According to r2SCAN, a neutral vacancy on the Ti sublattice (V_Ti) (11-fold site) in CoSe2Ti6 (P31m) (27-atom supercell) has a mean radial displacement of the defect's first coordination shell (positive outward) of -0.039 angstrom and a largest displacement of a host atom of 0.117 angstrom. At the r2SCAN level, a neutral Al-on-Cu antisite in Ti3CuAl2 (P2/m) (24-atom cell) shows a mean radial displacement of the defect's first coordination shell (positive outward) of 0.016 angstrom and a largest displacement of a host atom of 0.049 angstrom. According to r2SCAN, neutral antisite Co on the Si sublattice (Co_Si) in CoNi3Si8 (Fmmm) (24-atom supercell) has a mean radial displacement of the defect's first coordination shell (positive outward) of 0.090 angstrom and a largest displacement of a host atom of 0.106 angstrom. According to r2SCAN, a neutral vacancy on the Ga sublattice (V_Ga) in Al2GaP3 (P63mc) (36-atom supercell) has a mean radial displacement of the defect's first coordination shell (positive outward) of -0.049 angstrom and a largest displacement of a host atom of 0.089 angstrom. At the PBEsol level, a neutral vacancy on the Pt sublattice (V_Pt) in cubic Laves phase Pt2Pu (24-atom supercell) shows a mean radial displacement of the defect's first coordination shell (positive outward) of -0.084 angstrom and a largest displacement of a host atom of 0.091 angstrom. According to r2SCAN, a neutral vacancy on the Mg sublattice (V_Mg) (site 1 of 3) in CdMgS2 (P3m1) (48-atom supercell) has a mean radial displacement of the defect's first coordination shell (positive outward) of 0.199 angstrom and a largest displacement of a host atom of 0.343 angstrom. According to r2SCAN, a neutral Co-on-Nb antisite (next to 5 Al, 7 Co and 4 Nb) in NbCoAl (Amm2) (36-atom cell) (remark: doubtful) has a mean radial displacement of the defect's first coordination shell (positive outward) of -0.030 angstrom and a largest displacement of a host atom of 0.158 angstrom. At the r2SCAN level, neutral antisite P on the Ti sublattice (P_Ti) in P3Ti4 (I-43d) (28-atom supercell) shows a mean radial displacement of the defect's first coordination shell (positive outward) of -0.014 angstrom and a largest displacement of a host atom of 0.247 angstrom. According to r2SCAN, a neutral vacancy on the P sublattice (v_P) in CrVO4-type O4PV (36-atom supercell) (remark: not the ground state) has a mean radial displacement of the defect's first coordination shell (positive outward) of 0.225 angstrom and a largest displacement of a host atom of 0.274 angstrom. At the r2SCAN level, a neutral vacancy on the P sublattice (V_P) (site 4 of 5) in AlGa5P5Sb (Pmm2) (24-atom supercell) shows a mean radial displacement of the defect's first coordination shell (positive outward) of -0.087 angstrom and a largest displacement of a host atom of 1.184 angstrom. At the r2SCAN level, a neutral vacancy on the Hf sublattice (V_Hf) in Hf3N8Sc4Zr (R-3m) (32-atom supercell) shows a mean radial displacement of the defect's first coordination shell (positive outward) of 0.128 angstrom and a largest displacement of a host atom of 0.131 angstrom. According to PBEsol, a neutral vacancy on the Sb sublattice (V_Sb) in LaPtSb (P63mc) (24-atom supercell) has a mean radial displacement of the defect's first coordination shell (positive outward) of 0.024 angstrom and a largest displacement of a host atom of 0.133 angstrom.